Calculations on monoclinic ordered BaGeAs0.5P1.5 [C2, monoclinic] with r²SCAN+D3(BJ) (remark: doubtful: it includes the strain energy of another functional's geometry) yield an E_mix (ref. BaGeP2 and BaGeAs2, both I-42d) of 1.847 meV per atom.

Calculations on Hg_{Cd} in orthorhombic ordered Mg0.75Cd0.25O [Cmmm, orthorhombic] (site fraction 1/4) with r²SCAN yield a theoretical largest gap near EF of 2.307 eV and a theoretical energy separation between the highest filled and lowest empty states of 2.307 eV.

Calculations on monoclinic Zn2Pt3O8 [C2/m, monoclinic] with MACE-MPA-0 (machine-learned potential) yield a formation energy from the elements of -0.91 eV/atom.

As measured, undoped MgGeP2 (sphalerite, F-43m) has a band gap of 2.0 eV. With r²SCAN, we obtain for Br_{P} in chalcopyrite magnesium germanium diphosphide (site fraction 1/16) a theoretical largest gap near EF of 0.856 eV and a theoretical energy separation between the highest filled and lowest empty states of 0.560 eV.